DFT results

compound	space group	functional	atomic volume [A^3/atom]
Pb4GeS3Se2	I4mm, No. 107	PET-MAD-S 1.6 (machine-learned potential)	26.9